cubic YbB12 (space group #225) (in the PuB12 lattice) was studied in PET-OMat-S (machine-learned potential), where its lowest optical phonon at the zone centre (negative if imaginary) equals 156.8 cm⁻¹.

Within DFT-r2SCAN, monoclinic MnNi2 (space group #12) is found to have a magnetic moment of 0.00 μB per atom.

cubic NiLiAs (space group #216) was studied in DFT-PBEsol, where its density of states within about 0.2 eV of the Fermi level equals 0.564 states/eV per atom, its mean Fermi velocity equals 6.549 10⁵ m/s, its shear modulus (Hill average) equals 32.40 GPa, its Young's modulus (Hill average) equals 87.37 GPa, its elastic constant C11 equals 136.2 GPa and its elastic constant C12 equals 76.03 GPa.

rhombohedral H4SnNI3 (space group #146) was studied in MACE-MPA-0 (machine-learned potential) (remark: without LO-TO splitting), where its highest zone-center phonon equals 3193 cm⁻¹.

K2CdSiTe4 (space group Fmm2) (+0.75% biaxial strain in the (010) plane) was studied in DFT-r2SCAN, where its hole mass (harmonic mean over directions) equals 0.648 m_e, its energy relative to the unstrained cell equals 0.530 meV/atom and its mean in-plane stress, positive in tension equals 0.328 GPa.

orthorhombic Pb4Ge3Sn (space group #35) was studied in optPBE-vdW, where its density of states within about 0.2 eV of the Fermi level equals 0.265 states/eV per atom.

Y2Pt3PdAl2 (space group P3m1) (-1% uniaxial strain along [0001]) was studied in DFT-r2SCAN, where its volume equals 18.6 Å³ per atom.

BaSrCa2As2O (space group I4mm) was studied in SCAN (remark: doubtful: it includes the strain energy of another functional's geometry), where its formation energy equals -1.95 eV per atom.

Sr3In2O6 (space group I4/mmm) was studied in DFT-PBEsol, where its volume equals 15.6 Å³ per atom.

tetragonal AgCo4 (space group #87) ((001)-plane biaxial strain: +3%) was studied in BLYP, where its density of states within about 0.2 eV of the Fermi level equals 0.995 states/eV per atom, its spin polarisation near the Fermi level equals -70.19 % and its largest spin moment on one atom equals 1.622 μB.

Within MACE-MPA-0 (machine-learned potential), Ta6FeC3S6 (space group C2/m) is found to have a formation energy of -0.90 eV per atom.

Within PET-OMat-S (machine-learned potential), Ba3SrGe2O6 (space group P-3m1) (+2% biaxial strain in the (10-10) plane) is found to have a volume of 19.8 Å³ per atom.

orthorhombic V3GeN (space group #63) ((001)-plane biaxial strain: +1.2%) was studied in CHGNet 0.3.0 (machine-learned potential), where its volume equals 12.1 Å³ per atom.

orthorhombic Ag2In4BiSbTe4 (space group #21) was studied in DFT (LDA), where its formation energy equals -0.08 eV per atom.

tetragonal FeRh3Al2 (space group #123) was studied in DFT (LDA), where its volume equals 12.8 Å³ per atom.

Within PET-OMAD-S (machine-learned potential), monoclinic PtTaNbTe6 (space group #8) (remark: doubtful: it includes the strain energy of another functional's geometry) is found to have a formation energy of -0.35 eV per atom.

Within HISS+SOC, cubic Ta6IrRh (space group #200) is found to have a density of states within about 0.2 eV of the Fermi level of 0.259 states/eV per atom.

Within DFT-r2SCAN, orthorhombic CaAg2GeO4 (space group #23) (in the SrAg2GeO4 lattice) is found to have a reflectance at 589 nm of 15.04 %, a refractive index at 589 nm of 2.252, an extinction coefficient at 589 nm of 0.161, a refractive index at 193 nm of 1.938 and an extinction coefficient at 193 nm of 0.864.

Within DFT-PBEsol, monoclinic PbN3Br (space group #11) is found to have a volume of 17.7 Å³ per atom.

hexagonal MnNi7 (space group #187) was studied in HISS, where its density of states within about 0.2 eV of the Fermi level equals 0.205 states/eV per atom, its spin polarisation near the Fermi level equals -17.76 % and its largest spin moment on one atom equals 4.105 μB.

Within DFT-PBEsol, monoclinic Ga3BN3P (space group #8) (pressure: 3 GPa) is found to have a volume of 11.5 Å³ per atom.

tetragonal MnFe5Al4 (space group #123) was studied in TASK, where its magnetic moment equals 1.36 μB per atom.

Within TPSSh, trigonal BaZn2As2 (space group #164) ((0001)-plane biaxial strain: -1%) is found to have an onset of strong absorption (10 per μm) of 1.971 eV, a reflectance at 589 nm of 40.04 %, a refractive index at 589 nm of 4.288, an extinction coefficient at 589 nm of 0.802, a refractive index at 193 nm of 1.433 and an extinction coefficient at 193 nm of 2.461.

Within TM, monoclinic Fe3PtNi4 (space group #12) is found to have a magnetic moment of 1.42 μB per atom.